Computed values

Within PBEsol, a single Ru adatom on Au(111) under 3% of biaxial tension (remark: not checked against measurements; the adatom is metastable, as it's lower once it enters or rearranges the surface) is found to have an E_a for hopping along the fast-diffusion direction of 0.121 eV.
An In atom (neighbours O at 2.01, 2.06, 2.09, 2.27 and 2.54 Å; nearest metal Ga at 3.30 Å; 3.92 Å from the defect) at an O vacancy with one H 3.2 Å away (charge 0; as H on metal; the missing O was bonded to 1 In and 2 Ga; the metals nearest to the vacant site are In at 1.6 Å, Ga at 2.0 Å, Ga at 2.7 Å, Ga at 3.5 Å and In at 3.7 Å) in amorphous In-Ga oxide (In:Ga = 1:1) was studied in LAK on r²SCAN geometries (remark: not checked against measurements; a learned potential made the glass; the isotropic part lacks core polarization; this form is never the stable one in HSE06), where its Fermi contact term for ¹¹⁵In equals 52.4 MHz, its smallest-magnitude principal value of the ¹¹⁵In hyperfine tensor equals 50.1 MHz, its principal ¹¹⁵In hyperfine coupling constant of intermediate magnitude equals 50.4 MHz and its ¹¹⁵In hyperfine coupling tensor principal component (largest in magnitude) equals 56.8 MHz.
Hf_1 on clean TiN(100) was studied in transition-state theory on rev-vdW-DF2 with r²SCAN+rVV10's prefactor (remark: the same calculation in r2SCAN+rVV10 missed its lab check on barriers; the program warned about an electronic state), where its per-path rate constant for hopping in the lowest-barrier direction at 25 °C equals 2e+09 s⁻¹, its per-path rate constant for hopping in the lowest-barrier direction at 100 °C equals 6.9e+09 s⁻¹ and its per-path rate constant for hopping in the lowest-barrier direction at 250 °C equals 2.9e+10 s⁻¹.
The band of the bend of OH bonded to Si (mixed with the Si-O stretch of OH bonded to Si; motion of the slab's own bonds; 5 modes per cell) at the reacting site after the step O-SiMe3* + Si2Cl6 → O-Si(SiCl3)Cl2* + SiMe3Cl (earlier: SiMe3(NMe2) binds at O-H and loses NMe2 as HNMe2; SiCl3 = trichlorosilyl) on α-cristobalite SiO2(101) with 4.9 single silanols per nm² (1.6 nm² cell) was studied in PBEsol (remark: such values missed their lab check in r2SCAN+rVV10; the product may have lower forms), where its intensity-weighted mean harmonic frequency equals 870 cm^-1.
the aqueous cleavage of the Ga-N bond of Ga(OH)2(H2O)-NHGa(OH)2(H2O) (a cluster model of GaN) by NH3 (3 further explicit waters, etchant at 1 mol/L, a path on which the metal first binds the new group) was studied in ωB97M-V/SMD//B3LYP-D4 (remark: this method missed its lab check; the metal has fewer neighbors than in many solids, so may react far more easily than its film; the metal may hold too few waters; ωB97M-V's barriers on metals are below measured ones; forms with a further bridge, which can be much lower, were left out), where its continuum solvation component of the Gibbs free energy barrier at 25 °C equals 32.7 kJ mol⁻¹, its zero-point energy contribution to the Gibbs free energy of activation at 25 °C equals -2.4 kJ mol⁻¹, its thermal enthalpy term in the activation free energy at 25 °C equals -3.3 kJ mol⁻¹ and its -TΔS term in the Gibbs free energy barrier at 25 °C equals 6.5 kJ mol⁻¹.
Within r2SCAN, an O atom (bonded to 1 Ga and 3 Zn; 2.89 Å from the defect) at interstitial H (charge -1; as H on metal; nearest metals Zn at 1.7 Å, Zn at 2.0 Å, Zn at 2.4 Å, Zn at 2.5 Å and Zn at 2.9 Å) in Ga-Zn-O in the amorphous phase (Ga:Zn at. ratio 1:5) (remark: such values missed their lab check; a learned potential made the glass; usually not the lowest form at this charge) is found to have a C_Q(¹⁷O) of 3.22 MHz and an EFG asymmetry parameter η of 0.62.
Within HSE06, Ca substituting for Al (Ca_Al) in alpha-alumina (0 charge state, S = 1/2, symmetry close to C1) is found to have a total aluminum spin population of -0.01 electrons, a total calcium spin population of 0.01 electrons and a total oxygen spin population of 1.00 electrons.
the aqueous oxidation of the Si-As bond of SiH2(OH)-AsH2 (a cluster model of arsenic-doped silicon) by peracetic acid with HF (3 extra explicit water molecules, etchant 1 M with components pre-complexed, non-lowest alternative, multi-step oxidation) was studied in r²SCAN-D4/SMD//B3LYP-D4 (remark: this method missed its lab check; rough, as a constrained structure stands in for a saddle), where its ΔG‡ at 25 °C (maximum rise in G from the reactants or any prior minimum) equals 41.7 kJ mol⁻¹.
Within optB88-vdW//rev-vdW-DF2, CH3CNCH3 on θ-CuAl2(101), Al/Cu termination (remark: the same calculation in rev-vdW-DF2 missed its lab check) is found to have an energy of formation from CH4(g), NH3(g) and H2(g) of 2.39 eV.
An In atom (bonded to 5 O at 2.06 to 2.28 Å) in In-Zn-O in the amorphous phase (In:Zn at. ratio 2:1) (no defects, quench #4) was studied in r2SCAN (remark: such values missed their lab check, which had only other elements; a learned potential made the glass; the sign means little, as η is near 1), where its ¹¹⁵In quadrupolar coupling constant C_Q equals -196 MHz and its EFG asymmetry parameter η equals 0.99.
fluorine transfer to the surface (TiF4* → TiF3* + F*) on Si-terminated C54-TiSi2(111) with an initial Cl adatom density of 10.3 nm⁻² (A = 1.36 nm²) was studied in harmonic transition-state theory on rev-vdW-DF2 (remark: this method missed its lab check on clean surfaces' barriers; the surface itself rearranges; counts from the reactant's rearranged layer; the top may be too high, as its layer is in a higher form than the reactant's; may include a further rebuilding of the surface; a lower path, on which other bonds change too, may exist; only an estimate, as no saddle converged; may be too fast, as any rise to the separated fragments isn't counted), where its log10 γ (reaction probability per gas-phase collision with the surface, no blocking by the layer, 300 °C) equals -23.5.
The ligand transfer F* + SiFCl3 → Cl* + SiF2Cl2, which hands Cl to a top Hf atom (originally bonded to 5 F and 3 O) on fluorinated monoclinic HfO2(-111), with 18.3 F per nm² (1.31 nm² cell) was studied in HSE06-D3(BJ)//r²SCAN+rVV10 (remark: not checked against measurements; the starting site has a lower form; the surface is metastable, as it has a lower form), where its binding energy of the reactant on the surface before reaction (negative if bound) equals -0.65 eV, its final-state energy before desorption, relative to the separated reactants equals -0.21 eV and its ΔE (separated reactants → separated products, most stable surface structure found) equals -0.18 eV.